According to DFT-HSE06, Ca on Ga's site next to Li on Ga's site in wurtzite GaN (P63mc) (charge -2, spin 1/2, about Cs symmetry, nucleus: Ga with 4 N at 1.92 to 1.96 Å, 4.65 Å from the atom with the most spin, mean of 2 alike) has a ⁶⁹Ga nuclear quadrupole coupling eQV_zz/h of 4.82 MHz, an EFG asymmetry parameter η of 0.06, a N↑ − N↓ in the atom's Voronoi cell of 0.002 electrons, a p-orbital spin population in the atom's PAW sphere of 0.002 electrons and a d contribution to the site's PAW-sphere spin magnetisation of 0.001 electrons. At the DFT-r2SCAN level, a substitutional lanthanum impurity at the boron site in c-BN (in the q = +2 charge state) shows a distance of the lanthanum atom from its nominal lattice position of 0.32 Å. According to DFT-PBEsol, zb-AlN:Li,Hf with Li on 2.08% and Hf on 4.17% of cation sites (fully relaxed, single Al45Hf2LiN48 SQS) (remark: not checked against measurements) has a lattice parameter a of 4.404 Å. According to r2SCAN+rVV10, the reaction Al(CH3)2* → AlCH3* + CH3* (decomposition of an adsorbed fragment; the group's CH3 moves to a surface Ga atom that is bonded to its site, and its Al atom bonds to a surface As atom that is two bonds from its site) at two bonded surface atoms (Ga-CH3 and As-Al(CH3)2) on otherwise clean GaAs(110) (1.35 nm² cell) (remark: the surface rearranged as it relaxed) has a zero-point-energy correction to the energy barrier from the initial state of the path of 0.01 eV. According to DFT-r2SCAN, an In atom (bonded to 6 O; 2.75 Å from the defect) at interstitial H (charge -1; as a hydroxyl; nearest metals Zn at 2.5 Å, In at 2.5 Å, Zn at 2.5 Å, Zn at 2.6 Å and In at 2.7 Å) in a-In–Ga–Zn–O with cation ratio In:Ga:Zn = 2:1:3 (remark: such values missed their lab check, which had only other elements; a learned potential made the glass; it may ionize in a larger cell; metals trap two of the electrons, and in HSE06 such forms are almost never as stable as charge +1; the sign means little, as η is near 1) has a C_Q(¹¹⁵In) of 213 MHz and an EFG asymmetry parameter η of 0.92. At the DFT-HSE06 level, sulfur at an interstitial site in monoclinic ZrO2 (No. 14) (most stable configuration on the diffusion path) (remark: a rival form or path lies close; not checked against measurements) shows a lowest of the three principal elastic dipole components, charge +2, Fermi level pinned to the VBM (positive = lattice dilation) of 10.5 eV, a second-largest principal value of the elastic dipole tensor Pij at q = +2 with the Fermi level at the valence band edge (positive sign for expansion) of 12.3 eV and a most positive principal value of the elastic dipole tensor for charge state +2, Fermi level pinned at the VBM (positive for an expansive defect) of 19.6 eV. At the DD-r2SCAN level, a missing oxygen atom adjacent to a missing hafnium atom in monoclinic HfO2 (O site with 3 Hf ligands, mean bond length 2.08 Å, net spin moment 0 μB when the charge is 0 and 1 μB when it is -1, metastable geometry at charge 0) (remark: a lower electronic state was found; one charge is never the lowest (negative U); such values missed their lab check) shows a vertical transition energy for radiative electron capture, initial charge state 0 of 0.33 eV. According to r2SCAN + one-dimensional multiphonon theory with HSE06 coupling, a substitutional bismuth impurity at the lanthanum site in hexagonal La2O3 (No. 164) (net magnetization 1 μB (q = -1), 0 μB (q = -2)) (remark: one charge is never the lowest (negative U); the same atoms are lower as another defect; depends on where the coupling is taken; such values missed their lab check badly, and real capture can be far faster) has a direct multiphonon electron capture cross-section at 300 K, charge state -1 of 2.1e-16 cm². At the harmonic transition-state theory on optB88-vdW//rev-vdW-DF2 level, Si3H8* → SiH3SiHSiH3* + H* on the Mo/Si-terminated (110) surface of tetragonal MoSi2 (remark: the same calculation in rev-vdW-DF2 missed its lab check on barriers; an adsorbate has partly split; it probably has a faster way to split) shows a log10(k1/s⁻¹), forward step, T = 200 °C of 10.3, a log10(k1/s⁻¹), forward step, T = 300 °C of 10.8, a log10(k1/s⁻¹), forward step, T = 400 °C of 11.1 and a base-10 logarithm of the per-site reverse rate constant in s⁻¹ at 300 °C and unit coverages of 8.7. According to DD-PBE0 on HSE06 geometries, magnesium on a lattice site adjacent to germanium on a lattice site in cubic diamond (C) (charge +1, spin 1/2, about Cs symmetry, nucleus: C with 4 C at 1.52 to 1.55 Å, 2.31 Å from the atom with the most spin, mean of 2 alike) has an isotropic HFCC for ¹³C of 16.5 MHz, a ¹³C anisotropic hyperfine parameter b (A∥ = a + 2b) of 4.99 MHz and a N↑ − N↓ in the atom's Voronoi cell of 0.034 electrons. At the rev-vdW-DF2 level, a substitutional Hf impurity at a lattice site 3.0 Å beneath the (100) surface of Mo (remark: this method missed its lab check on pure metals) shows a substitutional formation energy E_form (Hf supplied by solid hafnium, Mo removed to solid molybdenum) of -0.50 eV and a ΔE_seg (this site minus the equivalent site at 4.6 Å depth) of -0.41 eV. According to PBEsol ΔSCF on r2SCAN+rVV10 geometries, a C atom (in C9H21O3Ti; bonded to H, O and 2 C; one of 3 alike) of the adsorbed product of the step O-H* + Ti(OiPr)4 → O-Ti(OiPr)3* + iPrOH on Ta2O5 (amorphous, 4.7 surface OH per nm²) (at a coverage of 0.79/nm²) (remark: its lab check passed, but had no case like this; one small patch, and a learned potential made the glass; the surface is metastable, as it has a lower form; the product may have lower forms) has a binding energy Eb of the carbon 1s level with respect to the vacuum level of the surface without adsorbates (calibrated to one measured line) of 291.02 eV. At the HSE06 on r2SCAN geometries level, Te-substituted diamond (Fd-3m, Te/(Te+C) = 1.56%, Te content 2.8×10²¹ cm⁻³) (periodic doping, neutral charge state, lattice vectors held at pristine r2SCAN values, 3m symmetry at the dopant, SOC off) (remark: not checked against measurements; another form is close in energy, and other methods may prefer it) shows a calculated mean height above the valence band edge of the impurity band in the forbidden gap of 4.06 eV, a calculated lower edge of the in-gap impurity band relative to the VBM of 3.56 eV, a calculated top of the impurity band in the band gap, measured from the valence band maximum of 4.25 eV, a fractional occupancy f of the in-gap impurity band of 100 %, a fraction of the in-gap impurity band localized on Te of 37 % and a weight of the in-gap impurity band on the neighbors of Te of 33 %. At the DFT-r2SCAN level, an In atom (bonded to 5 O; 2.96 Å from the defect) at interstitial H (charge +1; as a hydroxyl; nearest metals Zn at 2.3 Å, Zn at 2.4 Å, Zn at 2.8 Å, Zn at 2.9 Å and In at 2.9 Å) in a-In–Ga–Zn–O with cation ratio In:Ga:Zn = 1:3:6 (remark: such values missed their lab check, which had only other elements; a learned potential made the glass) shows a C_Q(¹¹⁵In) of 84 MHz and an EFG asymmetry parameter η of 0.28. At the HSE06 on r2SCAN geometries level, an O atom (bonded to 1 In and 2 Ga; 3.02 Å from the defect) at an O vacancy holding two H (charge +2; as one H on metal and a hydroxyl; the missing O was bonded to 2 Ga and 1 Zn; nearest metals Ga at 1.7 Å, Zn at 2.1 Å, Ga at 2.9 Å, Ga at 3.1 Å and Zn at 3.3 Å) in a-In–Ga–Zn–O with cation ratio In:Ga:Zn = 1:2:1 (remark: such values missed their lab check; a learned potential made the glass; includes a lasting rearrangement of the glass) shows a ¹⁷O C_Q of 4.68 MHz. According to HSE06 on r2SCAN+rVV10 geometries, (Mg, Hf)-codoped w-GaN with Mg on 16.7% and Hf on 16.7% of cation sites ((0001) layer biaxially strained by 0%, one Ga32Mg8Hf8N48 quasirandom cell, no configurational averaging) (remark: this method missed its lab check) has a calculated band gap (counting any defect levels) of 2.90 eV. According to HISS, interstitial-type H defect near the interface of an orthorhombic Hf0.5Zr0.5O2(100) layer on non-crystalline SiO2 (z = 6.4 Å into a-SiO2 (z = 0 at interface 1), nearest bonded atoms 1 O at q = +1 and 1 Si at q = -1) (remark: one site in one model; its depth differs with its charge; the same calculation in HSE06 missed its lab check) has an E(+1/-1) − Ev, orthorhombic Hf0.5Zr0.5O2 of 5.04 eV. At the HISS level, a substitutional calcium impurity at the yttrium site in bixbyite Y2O3 (yttrium site having 6 oxygen neighbours, mean distance 2.28 Å, excess of spin-up over spin-down worth 2 μB at charge +1 and 1 μB at charge 0) (remark: the same atoms are lower as another defect; the host itself traps this carrier about as well; this method missed its lab check) shows a charge-state transition level (+1/0) referenced to the VBM of 0.90 eV and a charge-state transition level (+1/0) under the CBM of 5.52 eV. At the r2SCAN-D4//ωB97X-D3(BJ) level, gaseous BCl2(hmds) (name: (bis(trimethylsilyl)amino)dichloroborane) (remark: not checked against measurements; the ion is at best metastable; a dipole-bound anion wouldn't show in this basis) shows an electron affinity E(optimized neutral) − E(optimized anion) of 0.24 eV. According to r2SCAN molecular dynamics, the recoil ejection of WO from the surface of initially clean W(110) with 1.2 O atoms added per nm² (collective kick of the WO unit (shared ligands in) along the surface normal, outward, 10 W–W and 2 O–W bonds to the surface, W at −1.16 Å relative to the highest atom, 0.85 nm² cell, 0 K, one 11.56 eV trajectory) has a ΔE_pot at 192.46 fs of 10.22 eV, a ΔE_pot at 267.45 fs of 10.42 eV and a ΔE_pot at 366.45 fs of 10.38 eV. According to DFT (LDA), wurtzite ZnO with Sc on 12.5% of the cation sites and compensating vacancies on 6.25% of the cation sites (stress-free, one quasi-random Zn39Sc6O48 cell) (remark: the same calculation in r2SCAN+rVV10 missed its lab check) has an ε∞ (E ⊥ c) of 4.45 and an electronic dielectric constant along [0001] of 4.53. At the rev-vdW-DF2 level, an ordered monolayer of the thiol C4H10S (R-SH → RS* + ½ H2, R = butyl) on clean titanium (0001) surface (molecular coverage 5.39 nm⁻², 2 per periodic cell) (remark: this kind of calculation missed its lab check; r2SCAN+rVV10's magnetism here may be an artefact; without spin, though the layer may be magnetic) shows a z_max(molecules) − z_max(uncoated surface), excluding H atoms of 6.6 Å. According to r2SCAN with semicore states, an In atom (bonded to 6 O at 2.01 to 2.59 Å) in a-In–Ga–Zn–O with cation ratio In:Ga:Zn = 2:3:1 (defect-free quenched configuration #8) (remark: such values missed their lab check, which had only other elements; a learned potential made the glass) has a C_Q(¹¹⁵In) of -271 MHz. At the PW6B95-D3(BJ)//ωB97X-D3(BJ) level, an intermediate of the gas-phase oxidative addition RuCl2(CO)2 + SiH2Cl2 → RuH(SiHCl2)Cl2(CO)2 (singlet, with both the old and the new bonds) (remark: not checked against measurements) shows a H − H(separated reactants) at 298 K of -78.1 kJ/mol. At the DFT-r2SCAN level, a Ga atom (bonded to 4 O; to 5 O without the defect; 3.33 Å from the defect) at interstitial H (charge +1; as a hydroxyl; nearest metals Ga at 2.4 Å, Ga at 2.5 Å, Ga at 2.5 Å, Zn at 3.0 Å and Ga at 3.1 Å) in amorphous Ga-Zn-O with Ga:Zn = 5:1 (remark: not checked against measurements; a learned potential made the glass; without the cell's charged background, about 0.2 eV higher per unit of positive charge; with the core hole its sign may differ) shows an initial-state gallium 1s core-electron binding energy minus its mean value in the film without defects of 0.23 eV and an initial-state gallium 1s core-electron binding energy minus that of the same atom without the defect of 0.21 eV. At the LAK on r2SCAN geometries level, an O atom (bonded to 1 In and 3 Zn; 3.87 Å from the defect) at an O vacancy (charge +2; the missing O was bonded to 3 In; nearest metals In at 2.1 Å, In at 2.2 Å, In at 2.4 Å, Ga at 3.2 Å and In at 3.3 Å) in a-InGaZnO4 (remark: such values missed their lab check; a learned potential made the glass) shows a ¹⁷O C_Q of -2.40 MHz. According to DFT-r2SCAN, Cu substituting for Si at the coincidence interface of tetragonal WSi2(110) with Si-terminated 3C-SiC(111) (substituting on the most open Si site, one solute atom per 0.71 nm², matched at 4:9 surface cells, rotated by 0.2°, SiC strained by -1.7% and -2.5%) (remark: not checked against measurements; an idealized interface, with no sites tried inside the SiC) has a segregation energy relative to a substitutional site in bulk WSi2 (negative = favorable segregation) of 0.14 eV. At the DFT-r2SCAN level, a C dangling bond (three Si back bonds) near the interface of SiO2 with the polar faces of 4H-SiC (0.8 Å into the 4H-SiC from interface 2, the C face, (000-1), of 4H-SiC against SiO2, total charge 0, reaction: C-H + HCl → C-Cl + H2) (remark: one path at one site in one model; an end point may not be fully relaxed; the products have a lower arrangement; not checked against measurements) shows an Ea,rev of 1.38 eV. At the HSE06 on r2SCAN geometries level, an O atom (bonded to 1 Ga and 2 Zn; 3.61 Å from the defect) at interstitial H (charge +1; as a hydroxyl; nearest metals Zn at 2.4 Å, In at 2.5 Å, Zn at 2.5 Å, In at 2.6 Å and Zn at 2.7 Å) in a-In–Ga–Zn–O with cation ratio In:Ga:Zn = 1:1:4 (remark: such values missed their lab check; a learned potential made the glass; includes a lasting rearrangement of the glass) shows a ¹⁷O C_Q of 4.18 MHz. At the CCSD(T)//ωB97X-D3(BJ) level, the gas-phase dissociative ionization e⁻ + Y(OH)(OEt)2 → Y(OH)(OEt)⁺ + OEt + 2 e⁻ (remark: not checked against measurements; a structure keeps a stray imaginary mode) shows a minimum energy thermochemically required for the reaction at 0 K of 10.39 eV. According to ωB97M-V//ωB97X-D3(BJ), the gas-phase ligand exchange BBr3 + Al(N(CH3)2)3 → BBr2N(CH3)2 + Al(N(CH3)2)2Br (remark: not checked against measurements) has an enthalpy of the singlet transition state for step 2 of 2 relative to the separated reactants at 298 K of -186.2 kJ/mol. At the HSE06 on r2SCAN geometries level, an O atom (bonded to 3 In; 3.82 Å from the defect) at an O vacancy (charge 0; the missing O was bonded to 1 In and 2 Ga; nearest metals In at 1.6 Å, Ga at 1.7 Å, Ga at 2.2 Å, Zn at 3.4 Å and Zn at 3.5 Å) in a-In–Ga–Zn–O with cation ratio In:Ga:Zn = 2:1:1 (remark: such values missed their lab check; a learned potential made the glass) shows a ¹⁷O C_Q of 4.73 MHz.